Calculated properties

Q: What does DFT (PBEsol) give for YB12 (yttrium dodecaboride) (No. 225)?
A: The enthalpy of formation is -0.3 eV per atom.